Calculated properties

Formula  Case  Theory  Remark  Hf 4f7/2 core ionization energy (relative to the vacuum level of the surface with no adsorbate, calibrated using one experimental peak) [eV]
hydroxylated m-HfO2(-111) with terminal and bridging OH coverages of 2.3 and 2.3 nm⁻²  surface Hf atom (bonded to 6 O and H; 1.6 Å below the adsorbate-free surface's top heavy atom; one of 2 alike) beside intact adsorbed SiH3(NiPr2), areal coverage of 0.76 per square nanometer  r2SCAN ΔSCF on r2SCAN+rVV10 geometries  its lab check passed, but had no case like this; its calibration, in a metal, may not carry over; less sure for a transition metal in a compound  21.38
(101) face of alpha-cristobalite SiO2 carrying 4.9 hydroxyls per square nanometre as single silanols  Hf atom (in CH4Cl2HfN; bonded to N and 2 Cl, and to 2 O of the surface) of the adsorbed product of the step O-HfCl3* + MeNH2 → O-HfCl2(NHMe)* + HCl (earlier: HfCl4 binds at O-H and loses Cl as HCl), areal coverage of 0.61 per square nanometer  r2SCAN ΔSCF on r2SCAN+rVV10 geometries  its lab check passed, but had no case like this; its calibration, in a metal, may not carry over; the product may have lower forms; less sure for a transition metal in a compound  22.85